DFT results

[SevenNet-l3i5 (machine-learned potential)] W3MoIr2Cu2 in Pm (remark: without LO-TO splitting): ω_max(Γ) = 211 cm^-1